Calculated properties

silicon dangling bond back-bonded to one oxygen and two germanium atoms near the interface of HfO2/SiO2 on Si0.75Ge0.25(001) biaxially strained to match silicon, 0.4 Å into the Si0.75Ge0.25 from interface 4, the lower (001) face of Si0.75Ge0.25 against SiO2, total charge 0, reaction: Si-H + NH3 → Si-NH2 + H2; HSE (remark: one path at one site in one model; the products have a lower arrangement; not checked against measurements); energy of the final state with respect to the neutral passivated site alone and a free NH3 molecule 0.10 eV